## CuSnP in P-62m, No. 189
DFT-HSE06 results
enthalpy of formation: 0.16 eV atom⁻¹

## Zn2CuGe in Pmm2, No. 25
DFT-HSE06 results
computed band gap E_g: 0.00 eV

## Al2RuTi in F-43m, No. 216, (001) biaxial strain, ε = -1.2%
PET-MAD-S 1.6 (machine-learned potential) results
volume per atom: 14.3 A^3/atom

## PtLaSb in P3m1, No. 156
DFT-r2SCAN results
enthalpy of formation: -1.33 eV atom⁻¹

## MoW2SiC4 in P3m1, No. 156
PET-OMat-S (machine-learned potential) results
enthalpy of formation: 0.38 eV atom⁻¹

## InMoTaC in P-6m2, No. 187
DFT-PBEsol results
volume per atom: 14.9 A^3/atom

## ZnHg3Te4 in Pm, No. 6, uniaxial strain ∥ [100]: -2.4%
DFT-PBEsol results
remark: without LO-TO splitting
highest phonon wavenumber at q = 0 (without LO–TO splitting): 177 cm-1

## PdCoNbSi2 in I-4m2, No. 119
DFT (LDA) results
D(E) averaged from about 0.2 eV below to about 0.2 eV above E_F: 0.770 states/eV per atom
spin polarization ratio near the Fermi energy: 6.70 %
maximum atom-resolved spin moment: 0.146 μB

## AlCo3W2 in Cmmm, No. 65, (001) biaxial strain, ε = -3.6%
DFT-PBEsol results
volume per atom: 11.9 A^3/atom

## SnGeO4 in Pmmm, No. 47, uniaxial strain ∥ [100]: +4.5%
DFT (LDA) results
strain-induced change in total energy: 20.83 meV/atom
uniaxial stress (tension positive): 13.76 GPa

## ZrTi2ZnIn2 in I4/mmm
BEEF-vdW results
volume per atom: 19.2 A^3/atom

## AgSb3S6 in C2/m, No. 12
DFT-r2SCAN results
remark: without LO-TO splitting
highest phonon wavenumber at q = 0 (without LO–TO splitting): 323 cm-1

## Ni2P in P-62m
DFT-HSE06 results
remark: doubtful: it includes the strain energy of another functional's geometry
enthalpy of formation: -0.54 eV atom⁻¹
observed: formation enthalpy = -44 kcal/mol (298 K)

## GaZrSc2C in P4/mmm, No. 123, at the lattice parameters of Sc2TiGaC
DFT-HSE06 results
D(E) averaged from about 0.2 eV below to about 0.2 eV above E_F: 0.283 states/eV per atom

## Zn2CdSSe2 in I-4m2, No. 119
PBEsol+D3 results
volume per atom: 23.0 A^3/atom

## In3PAsSb in P3m1, No. 156
DFT-PBEsol results
compression modulus: 53 GPa

## Sr2HfS4 in Pbam, +0.5% uniaxial strain along [010]
DFT-PBEsol results
volume per atom: 24.1 A^3/atom

## CuIrWNb in Pmm2, No. 25
DFT (LDA) results
D(E) averaged from about 0.2 eV below to about 0.2 eV above E_F: 0.629 states/eV per atom
mean carrier speed at the Fermi energy: 4.235 10⁵ m/s

## TiZn2Si in P4/mmm
DFT-HSE06 results
remark: without LO-TO splitting
highest phonon wavenumber at q = 0 (without LO–TO splitting): 334 cm-1

## TiCu3LiTe4 in P-43m, No. 215
rev-vdW-DF2 results
enthalpy of formation: -0.43 eV atom⁻¹

## AlInSe3 in R3c, No. 161
DFT-r2SCAN results
Debye temperature from elastic wave velocities: 276.0 K

## AlIn6AsSb6 in Imm2, No. 44
HISS results
CBM effective mass: 0.05 m0

## In2Al2As3Sb in R3m
MS1 results
enthalpy of formation: -0.33 eV atom⁻¹

## Ga6HfMg in P4/mmm, No. 123
DFT-r2SCAN results
enthalpy of formation: -0.19 eV atom⁻¹